Calculated properties

We ran BLYP on the (101) surface of PtSi4 (P4/nbm, #125) (film 7.3 angstroms in thickness) and found that its near-Fermi-level density of states (DOS, window half-width ≈ 0.2 eV) is 0.304 states/eV per atom. When the (11-20) surface of Ag2Al5 (R-3m, #166) (film 5.7 angstroms in thickness) is calculated with DFT (PBEsol) (remark: doubtful: the cells may differ in a second way, such as a distortion that only some of them made, so their differences needn't come from the stated change), the near-Fermi-level density of states (DOS, window half-width ≈ 0.2 eV) is 0.406 states/eV per atom. We ran DFT (PBE) on the (010) surface of Ta3CN2 (Amm2, #38) (film 4.6 angstroms in thickness) and found that its near-Fermi-level density of states (DOS, window half-width ≈ 0.2 eV) is 1.019 states/eV per atom. When the (110) surface of W (film 17.9 angstroms in thickness) is calculated with RPBE, the near-Fermi-level density of states (DOS, window half-width ≈ 0.2 eV) is 0.591 states/eV per atom. We ran revPBE on a (001) thin film of ZrNi (~8 Å thick) and found that its near-Fermi-level density of states (DOS, window half-width ≈ 0.2 eV) is 0.950 states/eV per atom. When a sheet of VSe2 (P-3m1) (3 layers) is calculated with DFT-LDA, the near-Fermi-level density of states (DOS, window half-width ≈ 0.2 eV) is 0.802 states/eV per atom. When the (110) surface of In (Im-3m) (15.8 Å film) is calculated with DFT-LDA, the near-Fermi-level density of states (DOS, window half-width ≈ 0.2 eV) is 0.519 states/eV per atom. When the (101) surface of Zr2Ni (I4/mcm, #140) (film 6.0 angstroms in thickness) is calculated with DFT (PBE), the near-Fermi-level density of states (DOS, window half-width ≈ 0.2 eV) is 1.189 states/eV per atom. We ran DFT (PBE) on the (10-11) surface of PdCo2Si6 (P-3m1) (9.3 Å film) and found that its near-Fermi-level density of states (DOS, window half-width ≈ 0.2 eV) is 0.412 states/eV per atom. When the (100) surface of C54 TiSi2 (film 3.6 angstroms in thickness) is calculated with DFT-LDA, the near-Fermi-level density of states (DOS, window half-width ≈ 0.2 eV) is 0.683 states/eV per atom. When a two-dimensional (2D) nanosheet of MoReS4 (C2/m, #12) (number of layers: 1) is calculated with DFT-LDA, the near-Fermi-level density of states (DOS, window half-width ≈ 0.2 eV) is 0.504 states/eV per atom. When TiBr3 (P-1) is calculated with PBE+D3(BJ), the near-Fermi-level density of states (DOS, window half-width ≈ 0.2 eV) is 0.481 states/eV per atom, the spin polarisation of the electronic states near the Fermi level is 99.93 % and the largest atomic spin magnetic moment is 0.749 Bohr magnetons.